Formula, Space group, Case, Theory, Remark, Maximum zone-center phonon frequency (no LO-TO splitting) [1/cm]
HfScB4, P6/mmm, -, PET-OMAD-S (machine-learned potential), without LO-TO splitting, 784
CaAgBi, F-43m, -, DFT-r2SCAN, without LO-TO splitting, 166
Mo-Ir-Cu-Al compound Mo2IrCuAl2, F222, -, DFT-HSE06, without LO-TO splitting, 378
vanadium manganese tin carbide (VMn3Sn2C2), P3m1, on the lattice of VMn3Ga2C2, PET-OMat-S (machine-learned potential), without LO-TO splitting, 724
In2Ga4PBi5, P3m1, -, DFT-r2SCAN, without LO-TO splitting, 320
Ca3SeC3, P-6m2, -, B3LYP, without LO-TO splitting, 1739
Nb5Hf, C2/m, "-1.5% uniaxial strain along [100], other dimensions held", DFT-r2SCAN, without LO-TO splitting, 200
Nb-Al compound NbAl, Cmcm, -, HSEsol, without LO-TO splitting, 486
Mg-Y-Lu-In compound Mg2Y2LuIn, P-3m1, -0.75% biaxial strain in the (0001) plane, DFT-r2SCAN, without LO-TO splitting, 240
Ta-In compound Ta7In, Fm-3m, -, DFT-PBEsol, without LO-TO splitting, 209
YCuSSe, P3m1, -, DFT-PBEsol, without LO-TO splitting, 323
sodium zinc tin chloride (Na2ZnSnCl6), R3, -, PET-MAD-S 1.6 (machine-learned potential), without LO-TO splitting, 265
thallium cobalt trichloride, P63/mmc, -1.6% biaxial strain in the (10-10) plane, PET-OMat-S (machine-learned potential), without LO-TO splitting, 257
CsMgZnBO3Br2, R3, -, SevenNet-l3i5 (machine-learned potential), without LO-TO splitting, 1207
lutetium tantalum sulfide (LuTaS4), C2/c, +1.5% uniaxial strain along [001], DFT-PBEsol, without LO-TO splitting, 430
gold silicide (Au4Si), I-42m, "-4.5% uniaxial strain along [110], other dimensions held", DFT-r2SCAN, without LO-TO splitting, 346
Mg2YN, R-3m, -, DFT-HSE06, without LO-TO splitting, 450
scandium gallium aluminum phosphide (ScGa4AlP6), P3m1, -, HISS, without LO-TO splitting, 471
Sr-Mg-Zn-Ga compound SrMgZnGa2, I-4m2, at 1 GPa, DFT-HSE06, without LO-TO splitting, 246
calcium cadmium tin oxide (CaCdSn3O8), Cm, on the lattice of SrCaSn3O8, DFT-PBEsol, without LO-TO splitting, 581
Mg2Se3O, P21, on the lattice of Mg2S3O, DFT-PBEsol, without LO-TO splitting, 523
ordered Sc0.25In0.25Al0.5N, P2/m, -, DFT-PBEsol, without LO-TO splitting, 657
ordered In0.2Ga0.8Bi, I-4m2, -, DFT-HSE06, without LO-TO splitting, 194
zirconium arsenide (Zr2As), I4/mmm, "+2% uniaxial strain along [001], other dimensions held", DFT-HSE06, without LO-TO splitting, 306
GeHfO3, R3m, -, DFT-r2SCAN, without LO-TO splitting, 662
Zr-Rh-Ni-Cu compound ZrRhNiCu, Pmmm, -, MACE-MPA-0 (machine-learned potential), without LO-TO splitting, 236
Zr-Nb-Mn compound ZrNbMn2, P4/mmm, -, DFT-r2SCAN, without LO-TO splitting, 262
Zr-Mo-Zn compound ZrMoZn4, F-43m, -0.5% biaxial strain in the (111) plane, PET-OMat-S (machine-learned potential), without LO-TO splitting, 315
Au-Sn compound AuSn2, R-3m, +1.5% shear strain between [11-20] and [0001], SOGGA, without LO-TO splitting, 116
calcium silver phosphide (CaAg4P2), Cmmm, +1.6% biaxial strain in the (001) plane, DFT-PBEsol, without LO-TO splitting, 384
ordered Si0.3Ge0.7, R3m, "+2% biaxial strain in the (0001) plane, other dimensions held", DFT-r2SCAN, without LO-TO splitting, 450
strontium gallium silicide (Sr2GaSi3), Pmm2, -, DFT-PBEsol, without LO-TO splitting, 425